DFT results

a-Zr18.4Al11.9Hf8O43.8N17.9 by r²SCAN+rVV10 (remark: a learned potential made the glass; this method failed its lab check; its conductivities tend to be low) => Allen-Feldman thermal conductivity at 600 K 1.14 W/mK
amorphous silver-selenium (17 at.% Ag and 83 at.% Se) by r²SCAN+rVV10 (remark: a learned potential made the glass) => mass density 5.248 g/cc, Young's modulus of elasticity 21.228 GPa, average atomic coordination 3.005, mean bond length 2.547 angstrom, E_form 0.073 eV per atom
amorphous germanium-silicon-tellurium-selenium (11 at.% Ge, 5 at.% Si, 68 at.% Te and 16 at.% Se) by r²SCAN+rVV10 (remark: a learned potential made the glass; this method failed its lab check; its conductivities tend to be low) => k_AF (T = 300 K) 0.122 W/mK, thermal diffusivity D at room temperature 0.107 mm²/s
amorphous Ta2O5, interstitial Ti, mean over sites by HSE06 (remark: this method missed its lab check; a learned potential made the glass; only 1 of 6 sites gave a value) => vertical level position in the gap measured from E_V, charge change +2 to +1 4.69 eV, vertical charge transition level below the CBM, charge +2 to +1 0.36 eV